Formula  System  Theory  Remark  Kinetic energy of the Cu along the normal (at 132.1 fs) [eV]  Kinetic energy of the Cu along the normal (at 167.97 fs) [eV]
pristine copper (111) surface  recoil ejection of Cu from the surface, Cu PKA (outermost, 9 Cu–Cu bonds to the surface), E_PKA = 5.187 eV at 0° to the outward normal, 0.66 nm² cell, 0 K, 1 trajectory  r2SCAN molecular dynamics  may be off, as the trajectory didn't conserve energy well  0.73  0.52